Simulation summary

| crystal | space group | system | functional | remark | result |
|---|---|---|---|---|---|
| Tl$_2$BI$_6$ | I$\bar{4}$2m, no. 121 | - | HSE06 | - | computed band gap 2.26 eV |
| SiH3Cl | Cmc21 | - | r2SCAN+D4 | - | computed band gap 5.99 eV |
| ZrGa2 | Cmmm | - | GGA-PBE | - | formation energy -0.57 eV/atom |
| Li$_5$Fe$_3$Si$_2$O$_{10}$ | P1, no. 1 | - | r2SCAN+U | the magnetic order is undecided | magnetic moment 0.00 μB/atom |
| AgVF$_6$ | R$\bar{3}$, no. 148 | - | r²SCAN | - | volume 13.9 Å³/atom |
| Cd(OH)2·H2O | Pmn21 | - | r2SCAN+D3 | - | density 3.95 g/cm³; energy above competing phases 8 meV/atom |
| Na$_3$VS$_4$ | I$\bar{4}$3m, no. 217 | - | r²SCAN | - | formation energy -1.21 eV/atom |
| UB8 | R-3m | - | GGA-PBE | - | formation energy -0.06 eV/atom |
| HgPtCl$_6$ | R$\bar{3}$, no. 148 | - | r2SCAN+rVV10 | - | bulk modulus 40 GPa |
| BiAu$_3$S$_3$ | R3c, no. 161 | - | r²SCAN | - | density 9.12 g/cm³; energy above competing phases 21 meV/atom; cohesive energy 3.26 eV/atom |
| Lu3Ir7CuB2 | C2 | no spin | r²SCAN | - | formation energy -0.58 eV/atom |
| CaAlGeH | P3m1, no. 156 | - | GGA-PBE | - | formation energy -0.46 eV/atom |
| SrHfO$_3$ | Pnma, no. 62 | element: Sr | PBEsol, harmonic | - | root-mean-square displacement of Sr along one axis at 298 K by PBEsol 0.086 Å |
| W$_2$ReCN$_2$ | P4/mmm, no. 123 | - | r²SCAN | - | density 14.21 g/cm³; cohesive energy 6.75 eV/atom; states at Fermi level 0.38 per eV per atom |
| CsTaS$_3$ | P6$_3$mc, no. 186 | - | DD-r2SCANH with spin-orbit coupling | - | computed band gap 1.48 eV |
| CsTmZnTe$_3$ | Cmcm, no. 63 | - | r2SCAN+rVV10 | - | bulk modulus 24 GPa |
| NdPbSb3 | Aem2 | - | r2SCAN+rVV10 | - | volume 30.2 Å³/atom |
| Cs$_2$FeO$_4$ | P$\bar{3}$m1, no. 164 | - | r2SCAN+rVV10 | - | formation energy -1.59 eV/atom |
| In2TiBr6 | P4/mnc | - | r2SCAN+rVV10 | - | mass that the first step gives off as Br 4.8 % |
| Ba3H4Cl | R3 | - | r2SCAN+rVV10 | the magnetic order is undecided | largest atomic moment 0.03 μB; magnetisation 0.06 T; size of the spin polarisation at Fermi level 68 %; lead of parallel spins over the best other order 3.4 meV per magnetic atom |
| Ba$_2$CrSbO$_6$ | P$\bar{6}$m2, no. 187 | - | r2SCAN+rVV10 | - | density 6.49 g/cm³; energy above competing phases 23 meV/atom; cohesive energy 5.39 eV/atom |
| Th$_3$MgRh$_2$Pb$_3$ | P6$_3$mc, no. 186 | spin polarization neglected | r²SCAN | - | formation energy -0.60 eV/atom |
| RbLiOs2O6 | P63/mcm | - | r²SCAN | - | density 6.05 g/cm³; cohesive energy 5.00 eV/atom |
| K$_3$Fe$_3$Te$_2$O$_{12}$ | R$\bar{3}$c, no. 167 | - | a learned potential, on a structure that the potential relaxed and DFT didn't | - | volume by a learned potential, on a structure that it relaxed and DFT didn't 14.78 Å³ per atom; formation energy by a learned potential, on a structure that it relaxed and DFT didn't -1.539 eV per atom; energy above rivals by a learned potential, on a structure that it relaxed and DFT didn't 92 meV per atom |